Calculated properties

formula  space group  system  functional  remark  result
As2Se3  C2/m  calcium replacing arsenic, 4i lattice site bonded to 6 Se, mean bond length 2.68 Å, best-case growth environment, elemental-referenced chemical potentials of -4.65 eV (Ca) and -0.31 eV (As)  r2SCAN+rVV10 with HSE06 band edges + a hydrogenic model with r2SCAN's band mass  not checked against measurements  E_f(q = 0, E_F = E_VBM) 1.03 eV
α-cristobalite SiO2(101) surface with 4.9 single silanol groups per nm²  -  N atom (in C6H16HfN2O; bonded to 2 C and Hf; N-C 1.44 to 1.45 Å, N-Hf 2.16 Å) of the adsorbed product of the step O-Hf(NEtMe)3* + O → O-HfO(NEtMe)2* + NEtMe (earlier: Hf(NEtMe)4 binds at O-H and loses NEtMe as HNEtMe), coverage 0.61 × 10¹⁴ cm⁻²  PBEsol ΔSCF on r2SCAN+rVV10 geometries  its lab check passed, but had no case like this; the product may have lower forms; less sure, as electrons probably drifted into a level that the hole pulls down; about the mean of a spin-split line  N 1s binding energy (referenced to the vacuum level of the adsorbate-free surface, calibrated to one measured line) 403.94 eV
a-InGaZnO4 obtained at a quenching rate of 3 K ps⁻¹  -  O atom (bonded to 2 In, 1 Ga and 1 Zn; 3.27 Å from the defect) at an O vacancy holding one H (charge +1; as H on metal; the missing O was bonded to 1 In, 1 Ga and 1 Zn; nearest metals Zn at 1.8 Å, In at 2.0 Å, Ga at 2.5 Å, Ga at 3.3 Å and In at 3.7 Å)  r2SCAN meta-GGA  such values missed their lab check; a learned potential made the glass  ¹⁷O C_Q 1.34 MHz; quadrupolar asymmetry parameter η_Q 0.81
Y-doped polar orthorhombic Hf0.75Zr0.25O2 (Pca2₁) with Y on 12.5% of cation sites and charge-compensating vacancies on 3.12% of O sites  -  fully relaxed, one Hf21Zr7Y4O62 special quasirandom structure (SQS), single-domain, x_1 along the long axis and x_3 along P, with P referenced to fluorite  DFT-LDA  not checked against measurements  elastic stiffness constant C11 362 GPa; elastic stiffness constant C22 393 GPa; elastic stiffness constant C33 396 GPa; elastic stiffness constant C23 142 GPa; elastic stiffness constant C13 133 GPa; elastic stiffness constant C12 160 GPa
In2O3:Hf (Ia-3, [Hf] = 4.8×10²⁰ cm⁻³, 1.56% of In sites)  -  uncharged dopants in a regular array, each next to 6 oxygen atoms, r2SCAN lattice as before doping, point symmetry 2 at the dopant, SOC ignored  TASK on r2SCAN geometries  not checked against measurements; another form is close in energy, and other methods may prefer it  height of the Fermi level above the conduction band bottom 0.747 eV
amorphous In-Ga-Zn oxide (In:Ga:Zn = 1:2:1)  -  O atom (bonded to 1 In and 2 Ga at 1.82 to 2.32 Å), defect-free, quenched sample 7  HSE06 on r2SCAN geometries  such values missed their lab check; a learned potential made the glass  ¹⁷O C_Q 6.02 MHz
anatase TiO2  I41/amd  vanadium (V, which isn't a vacancy) on Ti's site, charge -1, spin 1, about C2v symmetry, nucleus: V with 6 O at 1.93 to 2.07 Å, part of the defect and with the most spin  DD-PBE0 on HSE06 geometries  -  atomic spin population (Voronoi partitioning) 1.749 electrons
sapphire (Al2O3)  -  bismuth replacing aluminum, total magnetization (μB): 1 for q = +1, 0 for q = 0  HISS + one-dimensional multiphonon theory with HSE06 coupling  such values missed their lab check badly, and real capture can be far faster  direct multiphonon hole capture cross-section at 300 K, charge state 0 1.6e-22 cm²
ClF3 on clean Al(111)  -  coverage 0.91 per nm², reacted: split into Cl (on Al) and 3 × F (on Al), 3 Cl-F bonds opened  rev-vdW-DF2  the same calculation in r2SCAN+rVV10 missed its lab check  energy change on reactive adsorption of the gas-phase molecule (negative if exothermic) -12.38 eV
interstitially incorporated Y in amorphous Zr2Al2O7  -  E_F = E_CBM − E_g/2  r2SCAN meta-GGA  not checked against measurements; a learned potential made the glass  energetically favored charge state 3 e
amorphous multicomponent oxide with In, Ga and Zn cations in a mole ratio of 1:4:1  -  In atom (with a share of the trapped electrons; neighbours O at 2.25, 2.30, 2.35 and 2.44 Å; nearest metal Zn at 3.21 Å; 2.29 Å from the defect) at an O vacancy (charge 0; the missing O was bonded to 1 In, 1 Ga and 1 Zn; nearest metals In at 2.3 Å, Zn at 2.3 Å, Ga at 2.6 Å, Ga at 2.6 Å and Zn at 3.2 Å)  r2SCAN meta-GGA  such values missed their lab check, which had only other elements; a learned potential made the glass; it may ionize in a larger cell; includes a lasting rearrangement of the glass  ¹¹⁵In quadrupolar coupling constant C_Q 199 MHz; quadrupolar asymmetry parameter η_Q 0.33
InP (F-43m) with Sn replacing 3.12% of the P atoms (6.1×10²⁰ cm⁻³)  -  periodic doping, neutral charge state, lattice vectors held at pristine r2SCAN+rVV10 values, SOC off  TASK on r2SCAN geometries  not checked against measurements; its carriers are neither clearly free nor bound  net magnetic moment per dopant 0.74 μ_B; μ(Sn) 0.15 μ_B; magnetic moment μ_NN on the neighbors of Sn 0.07 μ_B